compound  case  functional  remark  result
bare amorphous InGaZnO4 substrate  C atom (in C5H5Mg; bonded to H, 2 C and Mg; one of 3 alike) of reacted MgCp2 (split into C5H5Mg (on O and Zn) and C5H5 (on In)), adsorption density 0.86 nm⁻²  r²SCAN ΔSCF on r²SCAN+rVV10 geometries  its lab check passed, but had no case like this; one small patch, and a learned potential made the glass; other products may be lower  C 1s core ionization energy (relative to the vacuum level of the surface with no adsorbate, calibrated using one experimental peak) 290.10 eV
HfCl4 on partially silylated alpha-cristobalite SiO2(101) with 2.4 OSiMe3 and 2.4 OH per nm²  undissociated, 0.61 molecules/nm²  CCSD(T)-corrected RPA+rSE//r²SCAN+rVV10  not checked against measurements; distant slab atoms move, so it may depend on the cell's size; one of several forms of this termination  binding energy to the surface (negative if bound) -0.96 eV
zincblende BP  C in an interstitial position (C_i), q = +1, spin S = 1/2  PBEsol  from a small supercell, whose images affect the defect strongly  shortest C–B interatomic distance 1.44 Å; k_stretch(C–B) for the nearest B 31.7 eV/Å²; radial distance R of the 2 nearest P atoms from C 1.75 Å; radial force constant k_r between C and each of its 2 nearest P neighbours 17.8 eV/Å²
bare W(110) surface  reaction Hf(OtBu)4 → Hf(OtBu)3* + OtBu* (Hf(OtBu)4 = tetrakis(tert-butoxo)hafnium) at a full inhibitor layer of ethanol (bound by EtOH → C2H5O* + ½ H2; 6.7 per nm²), surface cell area 1.48 nm²  r²SCAN+rVV10  not checked against measurements; from a constrained structure, not a true saddle  saddle-point energy relative to the isolated reactants 6.23 eV; activation barrier relative to the adsorbed state 7.01 eV; change in transition-state energy due to the inhibitor (inhibited − uninhibited, most favorable site on each) 9.13 eV
solid Nb(dmamp)2(NtBu)Cl  molecular crystal, space group P21/c, 4 formula units per primitive cell, hypothetical packing copied from the Ta analogue  rev-vdW-DF2  this method missed its lab check on differences between like compounds; this functional's sublimation energies depend on the pseudopotentials  ΔE_sub (static, no vibrations) 123.7 kJ mol⁻¹; latent heat of sublimation at 298 K, estimated by subtracting 2RT from the static energy 118.7 kJ mol⁻¹; ΔE (crystal → unrelaxed gas-phase molecules) 129.5 kJ mol⁻¹; intramolecular energy change on going from the crystal conformation to the relaxed gas-phase conformation -5.8 kJ mol⁻¹
monoclinic (P21/c) ZrO2 with Bi on 12.5% of the cation sites and compensating vacancies on 3.12% of the O sites  stress-free, one quasi-random Zr28Bi4O62 cell  PBEsol  not checked against measurements  mean optical dielectric constant 5.44
amorphous Si3N4 with 4.3 NH2 and 4.3 NH per nm²  reaction N-H* + Si(nBu)(OH)3 → N-Si(nBu)(OH)2* + H2O (Si(nBu)(OH)3 = butyltrihydroxysilane), 1.16 nm² cell  optB88-vdW//r²SCAN+rVV10  r2SCAN+rVV10 missed its lab check on barriers; its edge-sharing tetrahedra may be unusually reactive; one patch of a glass that a learned potential made; the slab has a lower form  activation barrier relative to the adsorbed state 1.56 eV; saddle-point energy relative to the isolated reactants 0.01 eV
CCN(a) → C2(a) + N(a) on the Si-terminated (110) face of Mo3Si  -  harmonic transition-state theory on optB88-vdW//rev-vdW-DF2  the same calculation in rev-vdW-DF2 missed its lab check on barriers  log10 k_fwd (s⁻¹) at 200 °C 2.0; log10 k_fwd (s⁻¹) at 300 °C 3.9; log10 k_fwd (s⁻¹) at 400 °C 5.2; log10 of the backward rate constant in site⁻¹ s⁻¹ at 300 °C and unit coverages 3.1
an isolated pair of neutral Ni and Hg atoms  lowest electronic state found  scalar-relativistic r²SCAN  -  highest occupied molecular orbital energy at a separation of 0.35 Å -2.68 eV; highest occupied molecular orbital energy at a separation of 0.4 Å -2.87 eV; highest occupied molecular orbital energy at a separation of 0.45 Å -3.29 eV; highest occupied molecular orbital energy at a separation of 0.5 Å -4.82 eV; highest occupied molecular orbital energy at a separation of 0.6 Å -5.36 eV; highest occupied molecular orbital energy at a separation of 0.7 Å -5.01 eV
aqueous-phase ligand exchange [Cu(H2O)4]⁺ + C5H8NO2⁻ → [Cu(C5H8NO2)(H2O)] + 3 H2O  ligand, in any protonation state: L-prolinate  LC-ωPBE-D3(BJ)/SMD//B3LYP-D4 with no outer waters  the same calculation in ωB97M-V/SMD missed its lab check; the method's mean absolute error on like measurements is 8.8 log units  base-10 logarithm of the binding constant K at 25 °C 13.2
In2O3 (amorphous)  O atom (bonded to 3 In; 2.75 Å from the defect) at an O vacancy holding two H (charge 0; as two H on metals; the missing O was bonded to 4 In; nearest metals In at 1.8 Å, In at 2.4 Å, In at 2.5 Å, In at 3.1 Å and In at 3.7 Å)  LAK on r²SCAN geometries  such values missed their lab check; a learned potential made the glass  electric quadrupole coupling constant C_Q of the O-17 nucleus 4.35 MHz
NbI5(ads) on NbSi2(10-12) with Si termination  -  RPBE//rev-vdW-DF2  the same calculation in rev-vdW-DF2 missed its lab check; some starts fell apart, so it may be short-lived  ΔE_ads (negative for stable adsorption) -1.53 eV; formation energy E_f with respect to solid niobium and gaseous HI and H2 -4.59 eV